Calculated properties

Be₂HSc [P-6m2]
functional: DFT-r2SCAN
electrical resistivity due to phonon scattering at 300 K in the direction of highest conductivity, calculated with r²SCAN: 10.29 micro-ohm cm
resistivity anisotropy ρ_max/ρ_min (r2SCAN): 2.11
phonon-limited resistivity at 77 K from the Ziman formula (r2SCAN): 0.93 micro-ohm cm
temperature coefficient of the phonon-limited resistivity at 300 K: 0.531 % per K
Drude relaxation time at 300 K (r2SCAN): 8.1 fs
ħω_p (r²SCAN): 6.17 eV

A15 V3Ir [Pm-3n]
functional: DFT-r2SCAN
electrical resistivity due to phonon scattering at 300 K in the direction of highest conductivity, calculated with r²SCAN: 16.84 micro-ohm cm
resistivity anisotropy ρ_max/ρ_min (r2SCAN): 1
phonon-limited resistivity at 77 K from the Ziman formula (r2SCAN): 1.54 micro-ohm cm
temperature coefficient of the phonon-limited resistivity at 300 K: 0.40 % per K
Drude relaxation time at 300 K (r2SCAN): 18.3 fs
ħω_p (r²SCAN): 3.98 eV